DFT results

r2SCAN gives a nearest-neighbor Si_Ga–V_Ga pair in gallium mononitride (overall spin moment 1 μB when the defect charge is +1, 2 μB when it is 0) (remark: the spin is unsure; may be a broken-symmetry spin state; such values missed their lab check) an emission width at 0 K (electron capture at charge +1) of 0.32 eV.
spin-polarized r2SCAN+rVV10 on geometries relaxed without spin gives a shorted capacitor of wurtzite AlN (0001) between Ti-ended TiN(111) electrodes (8 cation planes thick, rock-salt TiN strained to fit the film, abrupt single-domain model, with 2/3 N added for each outermost cation at its top interface, polarized away from the top interface) (remark: not checked against measurements; an electrode reconstructed; includes any change in the interface's reconstruction) an energy change from the stoichiometric interface (relative to N2 at 0 K, uncorrected) of -0.24 eV per N added.
r2SCAN+rVV10 predicts that the etch step (*N)2SiF2 + H2O(g) → (*N)SiF2(OH) + *NH (H2O breaking the Si-N back bond; once the site has reacted with 1 HF) on β-Si3N4(10-10) slab capped with 4.5 NH2/nm² and 4.5 NH/nm² (cell area 1.32 nm²) (remark: charges from the smooth valence density) has a Bader charge of the reacting N atom at the transition state of -2.17 e, a Bader charge of the reacting Si atom at the transition state of 3.16 e, a Bader charge of the reacting O atom at the transition state of -1.39 e and a Bader charge of the reacting H atom at the transition state of 0.56 e.
LAK ΔSCF on r2SCAN geometries predicts that an O atom (neighbours In at 2.04 Å (which has 4 O), In at 2.11 Å (6 O), In at 2.20 Å (5 O); 2.5 Å from the defect) at interstitial H (charge -1; as H on metal; nearest metals In at 1.8 Å, In at 1.8 Å, In at 3.2 Å, In at 3.5 Å and In at 3.6 Å) in amorphous In-Zn oxide (In:Zn = 2:1) (remark: not checked against measurements; a learned potential made the glass; usually not the lowest form at this charge; includes a lasting rearrangement of the glass; without the cell's charged background, about 0.2 eV higher per unit of positive charge) has a core-level O 1s binding-energy shift (relative to its element's mean in the defect-free film) of -0.54 eV.